Computed values

We ran r²SCAN on TiFe6Sn6 in P6/mmm, #191 and found that its d ln M/d ln V is 0.70 and its K is 111 GPa.

We ran r²SCAN on CrCo4Ga3 in P4/mmm, #123 and found that its d ln M/d ln V is 1.40 and its K is 195 GPa.

When Y4CoIn3 in P4/mmm is calculated with r²SCAN, the d ln M/d ln V is 0.52 and the K is 64.7 GPa.

We ran r²SCAN on inverse Heusler Fe2MnGa and found that its d ln M/d ln V is 0.57 and its K is 152 GPa.

When Ti6Ga2Al in P-62m, #189 is calculated with r²SCAN, the d ln M/d ln V is 4.04 and the K is 113 GPa.

We ran r²SCAN on YHf2Ni9 in R-3m and found that its d ln M/d ln V is 3.66 and its K is 182 GPa.

When Fe5Sn in Cmmm, #65 is calculated with r²SCAN, the d ln M/d ln V is 0.63 and the K is 146 GPa.

When BaFeP in P4/nmm is calculated with r2SCAN+rVV10, the d ln M/d ln V is 0.45 and the K is 30.9 GPa.

When CrHfTe4 in P2/m, #10 is calculated with r2SCAN+rVV10, the d ln M/d ln V is 0.30 and the K is 30.9 GPa.

We ran r²SCAN on Ba2Sr8Mg in C2/m, #12 and found that its d ln M/d ln V is 0.52 and its K is 11.8 GPa.

We ran r²SCAN on Fe3Pd4Cu in P4/mmm, #123 and found that its d ln M/d ln V is 0.26 and its K is 178 GPa.

When CoPt in P4/nmm is calculated with r²SCAN, the d ln M/d ln V is 0.50 and the K is 239 GPa.